Simulation summary

Calculations on gaseous AlBr3(py) (name: tribromo(pyridine)aluminium) with G0W0@ωB97X-D3(BJ)//ωB97X-D3(BJ) (remark: not checked against measurements) yield a negative of the energy of occupied level 8 relative to vacuum, counted from the highest, degenerate levels grouped of 12.7 eV, a negative of the energy of occupied level 9 relative to vacuum, counted from the highest, degenerate levels grouped of 14.1 eV, a negative of the energy of occupied level 10 relative to vacuum, counted from the highest, degenerate levels grouped of 14.5 eV, a negative of the energy of occupied level 11 relative to vacuum, counted from the highest, degenerate levels grouped of 15.4 eV, a negative of the energy of occupied level 12 relative to vacuum, counted from the highest, degenerate levels grouped of 16.4 eV and a negative of the energy of occupied level 13 relative to vacuum, counted from the highest, degenerate levels grouped of 17.5 eV.
Calculations on the 12 non-hydroxyl O atoms (those within 4 Å of the defect) at interstitial H (charge +1; as a hydroxyl; nearest metals Zn at 2.5 Å, Zn at 2.5 Å, Ga at 2.7 Å, Zn at 2.9 Å and Zn at 3.3 Å) in amorphous ternary oxide containing gallium and zinc in a mole ratio of 1 to 5 with r²SCAN (remark: not checked against measurements; a learned potential made the glass; without the cell's charged background, about 0.2 eV higher per unit of positive charge) yield a mean initial-state O 1s core-level shift (CLS) in binding energy vs. the same atoms without the defect of 0.06 eV.
With r²SCAN, we obtain for As_Ga substitutional defect at a 90° Shockley partial with P core in GaP [F-43m, No. 216] (Burgers vector 1/6⟨112⟩, line along ⟨110⟩, glide plane (111), core structure: glide set, with the double-period reconstruction, one defect per 15.4 Å of line) (remark: this method missed its lab check in Si) a defect–dislocation binding energy for q = 0, positive for attraction of 1.31 eV.
With G0W0@ωB97X-D3(BJ)//ωB97X-D3(BJ), we obtain for gaseous LaH2(OH) (name: dihydrido(hydroxo)lanthanum) (remark: not checked against measurements) a negative of the energy of occupied level 7 relative to vacuum, counted from the highest, degenerate levels grouped of 30.0 eV.